Y-Fe-Hg compound Y3Fe2Hg (space group No. 123) by hybrid DFT (HSE06) (remark: not the ground state; doubtful) → C44 45.85 GPa, Poisson's ratio from the Hill-averaged bulk and shear moduli 0.263, longitudinal wave speed cL in a polycrystal 4.016 km s⁻¹, vt (polycrystal) 2.276 km s⁻¹, Debye temperature from elastic constants 262.0 K
As1 B5 N2 P2 (space group No. 119), P = 5 GPa by PET-OMat-S (machine-learned potential) → average volume per atom 9.5 A^3/atom
C2 Si1 Ti1 (space group No. 156), P = 6 GPa by DFT (r2SCAN) → frequency of the lowest Γ-point optical mode (negative values denote imaginary frequencies) 210.6 cm-1, mean κ_lat (T = 300 K) 105.8 W/(m·K), κph(300 K) perpendicular to the c axis 124.2 W/(m·K), κph ∥ c at room temperature 68.88 W/(m·K), Tr(κL)/3 at room temperature with zero isotopic mass variance 114.2 W/(m·K)
A-type Y2O3 (space group No. 164), +0.75% uniaxial strain parallel to [1-100] by hybrid DFT (HSE06) → computed Eg (direct) 5.943 eV [experiment: unstrained Y2O3 (Ia-3): band gap = 5.6 eV (approximate value)]
Ba1 H1 Mg1 P1 (space group No. 186), biaxially strained by -1% in the (0001) plane by PET-OMAD-S+D3(BJ) (machine-learned potential) (remark: without LO-TO splitting) → highest phonon wavenumber at q = 0 (without LO–TO splitting) 1157 cm-1
zirconium niobium nitride (ZrNb2N3) (space group No. 155) by r²SCAN+D3(BJ)-ATM → DOS within ~0.4 eV of EF 0.327 states/eV per atom
Cd3 S4 Se2 Zn3 (space group No. 156) by TASK → CBM effective mass 0.21 mₑ
YAuO2 (space group R-3m) by hybrid DFT (HSE06) → computed band-gap energy 3.67 eV